Computed values

## bare amorphous Al2O3, surface Al atom (bonded to 3 O, and to Cl of the adsorbate; 0.2 Å below the adsorbate-free surface's top heavy atom) beside intact adsorbed BCl3, coverage 0.90 per nm²
r2SCAN+rVV10 results
remark: one small patch, and a learned potential made the glass; at best metastable, as a reacted form is lower; a bond of the surface opens
shortest bond length Al-O: 1.68 Å
longest bond length Al-O: 1.79 Å
bond length Al-Cl (to the adsorbate): 2.42 Å